Computed values

1. m-hafnium(IV) oxide, W on the Hf site (W_Hf), charge -2, spin 1, about C1 symmetry, nucleus: O with 2 Hf at 2.00 to 2.09 Å and 1 W at 2.03 Å, 2.03 Å from the atom with the most spin: PBEsol on HSE06 geometries (remark: this charge is never the stable one) ¹⁷O hyperfine coupling (Axx + Ayy + Azz)/3 3.01 MHz, oxygen-17 anisotropic hyperfine constant b, defined by A∥ = a + 2b 2.25 MHz, ¹⁷O NQCC -2.35 MHz, net spin within the atom's Voronoi cell 0.087 electrons